First-principles data

## BaPbCu4O6 (C2/m, No. 12)
SevenNet-0 (machine-learned potential) results
formation enthalpy: -1.0 eV atom⁻¹

## ordered NaSn0.5Ge0.5I3 (R3, No. 146)
HSE results
formation enthalpy: -0.9 eV atom⁻¹

## Au4Co3 (I4/mmm)
r²SCAN results
remark: doubtful: it relaxed to a cell whose proportions differ from the given one's by over 8%
formation enthalpy: 0.1 eV atom⁻¹

## Mo4InB2P (P-6m2, No. 187)
BEEF-vdW results
formation enthalpy: -0.3 eV atom⁻¹

## Ti6SiSn2 (P-62m, No. 189)
PET-MAD-S 1.6 (machine-learned potential) results
formation enthalpy: -0.5 eV atom⁻¹

## AlAu2Cu9 (P-3m1, No. 164)
MACE-MPA-0 (machine-learned potential) results
formation enthalpy: -0.1 eV atom⁻¹

## CsPdO6Br (P312, No. 149)
GGA-PBEsol results
formation enthalpy: -0.4 eV atom⁻¹

## Zn3S2Se (P63mc, No. 186)
HSE results
remark: doubtful: it includes the strain energy of another functional's geometry
formation enthalpy: -0.9 eV atom⁻¹

## ordered In0.5Ga0.25Al0.25P (R3m, No. 160)
SevenNet-l3i5 (machine-learned potential) results
formation enthalpy: -0.4 eV atom⁻¹

## C4SiGe3 (R3m)
GGA-PBEsol results
formation enthalpy: 0.8 eV atom⁻¹

## HfNi2Cu (I4/mmm)
r²SCAN results
formation enthalpy: -0.3 eV atom⁻¹

## Ti2Ni2GeSi (P4mm)
HSE results
remark: doubtful: it includes the strain energy of another functional's geometry
formation enthalpy: -0.7 eV atom⁻¹

## ordered Ge0.4Si0.6 (R3m, No. 160)
HSE results
formation enthalpy: 0.0 eV atom⁻¹

## ordered Sr2Sb0.75As0.25 (Amm2, No. 38)
GGA-PBEsol results
formation enthalpy: -0.9 eV atom⁻¹

## TiMoS3Se (Cm, No. 8)
optB86b-vdW results
remark: doubtful: it includes the strain energy of another functional's geometry
formation enthalpy: -1.0 eV atom⁻¹

## K5AuI4 (I4/mmm, No. 139)
r²SCAN results
formation enthalpy: -1.5 eV atom⁻¹